DFT results

Within r2SCAN, Al3Sc2YN6 (P2/m) (remark: doubtful: it includes the strain energy of another functional's geometry) is found to have an energy of mixing from YSc5N6 and YAl5N6 in the P2/m structure of 165.1 meV/atom.